{"compound": "ordered MgIn0.5Ga1.5O4", "space_group": "R-3m", "system": "-0.8% biaxial strain in the (0001) plane", "method": "MACE-MPA-0 (machine-learned potential)", "E_strain [meV atom⁻¹]": 1.444, "direction-averaged in-plane stress σip (positive for tension) [GPa]": -2.572}